formula & space group & system & method & remark & result \\
\hline
2H-molybdenum ditelluride & - & lead on the molybdenum site & r2SCAN+rVV10 with HSE06 band edges & - & ZPL for capture of a valence-band hole (initial charge state -1) 0.77 eV; relaxation energy for hole capture in charge state -1 0.04 eV; emission linewidth at 300 K for hole capture by the -1 charge state 0.10 eV \\
Al8SbAs7 & F-43m & interstitial F, an ordered alloy & r2SCAN with HSE06 band edges & a lower state may be missing & ZPL position for electron capture by a center of charge 0 1.48 eV; Franck–Condon shift for electron capture at charge 0 0.11 eV; mean phonon energy E_ph for capture of an electron by the 0 charge state 38 meV; lower bound on the Huang–Rhys factor S for electron capture in charge state 0 3.0; configuration-coordinate crossing-point barrier for electron capture by the 0 charge state 4.18 eV; photoluminescence linewidth at 300 K for recombination of a conduction-band electron with the defect in charge state 0 0.19 eV \\
molybdenite (molybdenum disulfide) & #194 & zinc in an interstitial position & HSE & a lower state may be missing; this method missed its lab check on levels & ZPL position for electron capture by a center of charge +2 0.78 eV; luminescence peak if a centre of charge +2 captures an electron radiatively 0.75 eV \\
ordered Mg0.5Zn0.5O & #26 & rhodium on the zinc site, an ordered alloy & DD-RSH-CAM & - & ZPL position for electron capture by a center of charge +1 2.87 eV; Franck–Condon shift for electron capture at charge +1 2.33 eV; mean phonon energy E_ph for capture of an electron by the +1 charge state 54 meV; lower bound on the Huang–Rhys factor S for electron capture in charge state +1 43.5; configuration-coordinate crossing-point barrier for electron capture by the +1 charge state 0.03 eV \\